First-principles data

Formula & Symmetry & Method & E$_{f}$ [eV per atom] \\
\hline
tetragonal Ge4 Hf1 Ni2 Ta1 & P4mm & r2SCAN & -0.38 \\
trigonal As2 Cu2 Zr1 & P-3m1 & WC & -0.48 \\